Computed values

LaCu3Au2 (P6/mmm) was studied in r²SCAN, where its field gradient Vzz (La) equals 19.2 ×10²¹ V/m², its field gradient's asymmetry (La) equals 0.00, its quadrupole coupling size (La) equals 95.5 MHz, its highest NQR line (La) equals 20.5 MHz, its field gradient Vzz (Cu) equals 5.88 ×10²¹ V/m² and its field gradient's asymmetry (Cu) equals 0.18. Within r2SCAN+rVV10, CsK2CdBr5 (I4/mcm) is found to have a field gradient Vzz (Cs) of -3.67 ×10²¹ V/m², a field gradient's asymmetry (Cs) of 0.00, a quadrupole coupling size (Cs) of 0.304 MHz, a highest NQR line (Cs) of 0.065 MHz, a field gradient Vzz (K) of -1.41 ×10²¹ V/m² and a field gradient's asymmetry (K) of 0.02. Sc2AlMoO6 (R3) was studied in r2SCAN+U, where its field gradient Vzz (Al) equals 0.162 ×10²¹ V/m², its field gradient's asymmetry (Al) equals 0.02, its quadrupole coupling size (Al) equals 0.574 MHz, its highest NQR line (Al) equals 0.172 MHz, its field gradient Vzz (Mo) equals 0.57 ×10²¹ V/m² and its field gradient's asymmetry (Mo) equals 0.03. Within r²SCAN, CdPtPuO6 (P-31c) is found to have a field gradient Vzz (Cd) of -2.41 ×10²¹ V/m², a field gradient's asymmetry (Cd) of 0.00, a field gradient Vzz (O) of 10.2 ×10²¹ V/m², a field gradient's asymmetry (O) of 0.80, a quadrupole coupling size (O) of 6.34 MHz and a highest NQR line (O) of 1.73 MHz.